DFT-LDA predicts that AgAlSiTe2Se2 (space group C2) has an average electron effective mass of 0.18 m_0.

TASK predicts that YHBrI (space group R3m) has an average electron effective mass of 1.38 m_0.

BEEF-vdW gives ordered Cd0.25Zn0.75S0.75Te0.25 (space group Cm) an average electron effective mass of 0.13 m_0.

DFT (PBEsol) predicts that CdRbSbBr3Cl3 (space group P1) (remark: doubtful) has an average electron effective mass of 1.06 m_0.

r2SCAN meta-GGA gives La3Y5O12 (space group Pm) an average electron effective mass of 0.72 m_0.

DFT (PBEsol) gives ZrAg2Cl6 (space group R-3) (remark: doubtful) an average electron effective mass of 1.42 m_0.

HSE06+D3(BJ) gives a two-dimensional crystal of Sn2Ti2ZrS10 (space group C2/m) (2 layers) an average electron effective mass of 0.47 m_0.

DFT (PBEsol) gives CsI2F (space group P4/mmm) an average electron effective mass of 0.29 m_0.